Computed values

With PET-OMat-S (machine-learned potential), we obtain for a (100) slab of Al5Co4Ir (Cmmm) (8.1 Å thin film) a γ_surf of 2.01 J/m².
With r²SCAN, we obtain for a neutral Sr vacancy (V_Sr) in RuSrGe3 (P6_3/mmc) (30 atoms per supercell) a mean outward relaxation of the nearest neighbours around the defect of -0.165 angstrom and a largest displacement magnitude among host-lattice atoms of 0.198 angstrom.
With r²SCAN, we obtain for a neutral Sc antisite on the Y site (Sc_Y) (site 2 of 3) in Sc3Y5Sb8 (R-3m) (relative to the pure elements, supercell of 32 atoms) a formation energy E_f of 0.48 eV.
With HSE12s+SOC, we obtain for HgCu2SiS3Se (Cm) a computed energy gap of 1.65 eV.
Calculations on Hf2Ta2Te3SSe4 (Cm) with vdW-DF3-opt2 (remark: doubtful: it includes the strain energy of another functional's geometry) yield a ΔH_mix relative to HfTaS2Se2 (P2/m) and HfTaTe2Se2 (P2/m) of 4.753 meV atom⁻¹.
Calculations on a neutral Pb self-interstitial (Pb_i) in Pb7S3Se4 (Cm) (42 atoms per supercell) with SCAN+rVV10 yield a computed largest energy gap near the Fermi level of 0.406 eV and a computed highest occupied to lowest unoccupied eigenvalue gap of 0.082 eV.
Calculations on Rh4Co (R-3m) with MACE-MPA-0 (machine-learned potential) (remark: without LO-TO splitting) yield a highest Γ-point phonon frequency of 244 cm-1.
Calculations on a (10-10) slab of AlCo5 (P-62m) (14.9 Å thin film) with HSE (remark: doubtful: the cells may be in different spin or electronic states, so their differences needn't come from the stated change) yield a work function φ of 4.38 eV.
Calculations on a (001)-oriented film of AgRu5Y6 (~7 Å thick ({110} of the parent cubic lattice), outermost Ru replaced by Os) with HISS yield a computed energy gap of 0.00 eV.
Calculations on a neutral Sc vacancy (V_Sc) (next to 3 Ga and 4 Pd) in Ga3PdSc4 (Pmm2) (32 atoms per supercell) with r²SCAN yield a N(E) within ~0.4 eV of EF of 0.706 states/eV per atom.
With r²SCAN, we obtain for a (110) slab of RuBa2LiO6 (Fm-3m) (5.6 Å thin film) an ionization potential of 4.93 eV.
With r²SCAN, we obtain for As substituting for Se (As_Se) in NpSbSe (P4/nmm) (substituted fraction x = 1/8) a N(E) within ~0.4 eV of EF of 0.459 states/eV per atom, a spin polarization near EF of 83.14 %, a total magnetic moment per cell of 30.99 μB and a max. atomic spin moment ms of 3.730 μB.
Calculations on Ag substituting for In (Ag_In) in AlInZnZr (Pmmm) (substituted fraction x = 1/8) with r²SCAN yield a ΔE_sub of 0.03 eV.
With DFT-LDA, we obtain for a neutral Se vacancy (V_Se) in a sheet of ScSeCl (36 atoms per supercell) (remark: doubtful: the moment doesn't fit the electron count, so bands are partly filled on this k-mesh) a total magnetic moment per cell of 0.502 μB and a max. atomic spin moment ms of 0.146 μB.
Calculations on P substituting for Te (P_Te) in GeBiTe3 (P-31m) (substituted fraction x = 1/18) with rVV10 yield a ΔE_sub of 0.95 eV.
Calculations on a (110) slab of ZnRh2B (Cmcm) (5.6 Å thin film) with r²SCAN yield a N(E) within ~0.2 eV of EF of 0.465 states/eV per atom.
Calculations on a (0001) slab of CuPt2 (P6_3/mmc) (6.6 Å thin film) with HSE (remark: doubtful) yield a work function φ of 5.99 eV.
Calculations on Hf2TiS3Se3 (R3) with r2SCAN+D3(BJ) yield a directional harmonic mean hole mass ⟨1/mh*⟩⁻¹ of 0.269 m0 and a median of the energy distribution of optical transitions of 2.872 eV.
Calculations on a neutral Se self-interstitial (Se_i) in SnK2Se3 (P-1) (relative to the pure elements, supercell of 36 atoms) with MS-B86bl (remark: doubtful: it includes the strain energy of another functional's geometry) yield a formation energy E_f of 0.80 eV.
With r²SCAN, we obtain for a (010) slab of RuSc2GeSi (C2/m) (8.1 Å thin film) a γ_surf of 2.10 J/m².
With DFT-LDA, we obtain for CuSe2Cl (P2_1/c) an average electron effective mass of 0.85 m0.
Calculations on a (10-10) slab of Co3Fe (P-3m1) (6.4 Å thin film) with GGA-PBEsol yield a γ_surf of 2.86 J/m².
With GW (G0W0 from r2SCAN), we obtain for CdCu2GeSSe3 (P1) a computed largest energy gap near the Fermi level of 0.417 eV and a computed highest occupied to lowest unoccupied eigenvalue gap of 0.417 eV.
With GGA-PBEsol, we obtain for a neutral Co vacancy (V_Co) in Al5Co2Ta (I4/mmm) (40 atoms per supercell) a N(E) within ~0.4 eV of EF of 0.340 states/eV per atom.